DFT results

crystal & symmetry & functional & energy above hull [meV/atom] & cohesive energy [eV/atom] & density [g/cm³] & formation energy with spin-orbit coupling [eV/atom] \\
\hline
PdNpBr$_6$ & C2/m & r2SCAN+rVV10 & 22 & 3.41 & 5.47 & -1.126 \\